First-principles data

PBEsol on HSE06 geometries gives F on O's site next to La on Zr's site in monoclinic ZrO2 [P21/c] (charge +1, spin 1/2, on the O site with 3 Zr at a mean 2.09 Å, about C1 symmetry, nucleus: Zr with 7 O at 2.03 to 2.47 Å, 2.06 Å from the atom with the most spin) (remark: a lower, rearranged state exists; the isotropic part lacks core polarization) a ⁹¹Zr dipolar hyperfine term T (A∥ = a$_{iso}$ + 2T) of 0.62 MHz.